Simulation summary

[PBEsol] CuZnO2 (space group P3m1), neutral Li interstitial, 36-atom cell: density of states within about 0.4 eV of the Fermi level = 0.598 states/eV per atom
[PW91] RbBi2 (space group Fd-3m), Cd substituting for Bi, 25% Cd (remark: doubtful): density of states within about 0.4 eV of the Fermi level = 0.503 states/eV per atom
[revPBE] ordered Zr₀.₂₅Ti₀.₇₅Si₂ (space group Cm, monoclinic), neutral Si-on-Ti antisite (site 1 of 2), 24-atom supercell: density of states within about 0.4 eV of the Fermi level = 0.306 states/eV per atom
[PBE] CdLi₂SiGe₂ (space group R3m, rhombohedral): density of states within about 0.4 eV of the Fermi level = 0.226 states/eV per atom
[rev-vdW-DF2] Al₂Ga (space group P-3m1, trigonal), Ga-site Ge, site fraction 1/9 (remark: doubtful): density of states within about 0.4 eV of the Fermi level = 0.302 states/eV per atom
[PBEsol] tungsten mononitride (WN) (space group P6₃mc, hexagonal), (10-10) slab, 5.0 Å thin film (remark: doubtful): density of states within about 0.4 eV of the Fermi level = 0.799 states/eV per atom
[PBEsol] WNbSi₄ (space group C2/m, monoclinic), Nb-site Hf, 16.7% Hf doping, -3% biaxial strain in the (001) plane ({101} in the parent tetragonal cell): density of states within about 0.4 eV of the Fermi level = 0.252 states/eV per atom
[LAK] C15 Laves phase Pd₂Ba: density of states within about 0.4 eV of the Fermi level = 0.199 states/eV per atom
[r2SCAN+D3(BJ)] Ag₄SrSb₂ (space group R-3m, rhombohedral), Ag-site Cd (14-fold site), dopant: Cd, 25%: density of states within about 0.4 eV of the Fermi level = 0.219 states/eV per atom
[PBEsol] Al₃Co (space group P4/mmm, tetragonal): density of states within about 0.4 eV of the Fermi level = 0.475 states/eV per atom
[PBE] B2 RhAl (space group Pm-3m), Ir substituting for Rh, 1 in 16: density of states within about 0.4 eV of the Fermi level = 0.303 states/eV per atom
[PBE] Nb₂Hf₂C₂PN (space group I4/mmm, tetragonal): density of states within about 0.4 eV of the Fermi level = 0.403 states/eV per atom
[revPBE+SOC] ordered Hf₀.₂₅Ti₀.₇₅N (space group Cmmm, orthorhombic): density of states within about 0.4 eV of the Fermi level = 0.417 states/eV per atom
[rev-vdW-DF2] AlSb₂BiTe₅ (space group P3m1, trigonal) (remark: doubtful: the average over energy may be far from the value at the Fermi level itself, and can even change the other way): density of states within about 0.4 eV of the Fermi level = 0.328 states/eV per atom
[revPBE] Sn₂NbSe₆, ultrathin sheet: density of states within about 0.4 eV of the Fermi level = 0.305 states/eV per atom
[r²SCAN] PdPtTe₂Se₂ (space group Pm, monoclinic): density of states within about 0.4 eV of the Fermi level = 0.347 states/eV per atom
[r²SCAN] In₅NAs₄ (space group Cm, monoclinic): density of states within about 0.4 eV of the Fermi level = 0.071 states/eV per atom
[PBEsol] osmium (Os) (space group P6₃/mmc, hexagonal), neutral vacancy, 36-atom supercell at +1.5% (0001) epitaxial strain: density of states within about 0.4 eV of the Fermi level = 0.649 states/eV per atom
[WC] ordered Zr₀.₅Ti₀.₅H₂ (space group C2/m, monoclinic), neutral interstitial O, 24-atom supercell: density of states within about 0.4 eV of the Fermi level = 0.366 states/eV per atom
[PBE] Nb₄TaHfN₆ (space group Pm, monoclinic), neutral Ta-on-Nb antisite (site 1 of 4), 24-atom supercell: density of states within about 0.4 eV of the Fermi level = 0.285 states/eV per atom
[r2SCAN+rVV10] ordered Hf₀.₂₅Zr₀.₇₅N (space group R-3m, rhombohedral): density of states within about 0.4 eV of the Fermi level = 0.292 states/eV per atom
[AM05] ordered TiSi₀.₇₅Ge₀.₂₅ (space group Fmmm, orthorhombic): density of states within about 0.4 eV of the Fermi level = 0.635 states/eV per atom
[PBE] A15 Nb3Al (space group Pm-3n): density of states within about 0.4 eV of the Fermi level = 1.317 states/eV per atom
[LDA] MoTaSe₄ (space group P-6m2, hexagonal), Mo-site W, -0.75% biaxial strain in the (0001) plane, 1/4 doping: density of states within about 0.4 eV of the Fermi level = 0.374 states/eV per atom
[PBE] C15 Al₂Sc (space group Fd-3m, cubic), neutral Al monovacancy, 24-atom supercell: density of states within about 0.4 eV of the Fermi level = 0.699 states/eV per atom
[AM05] MgCu4Sn (space group F-43m), neutral Sn vacancy, 24-atom cell: density of states within about 0.4 eV of the Fermi level = 0.324 states/eV per atom
[PBEsol] TaNb5S4O4 (space group Pm): density of states within about 0.4 eV of the Fermi level = 0.382 states/eV per atom
[WC] lithium cuprate (Li₂CuO₂) (space group C2/m, monoclinic) (remark: doubtful): density of states within about 0.4 eV of the Fermi level = 0.443 states/eV per atom
[PBE] titanium arsenide (TiAs) (space group P6₃/mmc, hexagonal), (11-20) slab, 3.6 Å thin film: density of states within about 0.4 eV of the Fermi level = 0.671 states/eV per atom
[LDA] ThPt2Si2 (space group Immm), Fe substituting for Pt, under -1.2% of biaxial strain in the (100) plane, 25% Fe: density of states within about 0.4 eV of the Fermi level = 0.644 states/eV per atom, spin polarisation near the Fermi level = 6.76 %, net spin moment of the cell = 1.16 μB, largest spin moment on one atom = 1.072 μB
[PBEsol] ordered Ta₀.₅Nb₀.₅N (space group P-6m2, hexagonal), Ta-site vanadium, dopant: V, 11.1%: density of states within about 0.4 eV of the Fermi level = 0.207 states/eV per atom
[r2SCAN+SOC] Al₂Zn₃Pt₃ (space group Pm, monoclinic): density of states within about 0.4 eV of the Fermi level = 0.281 states/eV per atom